## CaPtGa(010) [Pnma], film thickness 4.4 Å
r2SCAN meta-GGA results
surface energy: 0.96 J/m2

## HfZr2CN2(010) [Imm2], film thickness 9.1 Å
PET-OMAD-S (machine-learned potential) results
surface energy: 1.55 J/m2

## ordered Hf0.5Ti0.5Si(100) [Pmn21], film thickness 5.5 Å
SevenNet-l3i5 (machine-learned potential) results
surface energy: 1.87 J/m2

## fcc Ti(001), film thickness 8.2 Å
PET-OMat-S (machine-learned potential) results
surface energy: 1.36 J/m2
observed: Ti (P63/mmc): mean surface energy = 1.7 J/m²

## L21 Ni2MgSn(110), film thickness 12.9 Å
GGA-PBEsol results
surface energy: 1.17 J/m2

## HfZrCN(11-20) [P3m1], film thickness 8.0 Å
GGA-PBE results
remark: doubtful: it includes the strain energy of another functional's geometry
surface energy: 2.89 J/m2

## TiAl(11-20) [P-6m2], film thickness 7.1 Å
MACE-MPA-0 (machine-learned potential) results
surface energy: 1.55 J/m2

## FeB-type TiSi(010), film thickness 5.5 Å
PET-OMat-S (machine-learned potential) results
surface energy: 1.86 J/m2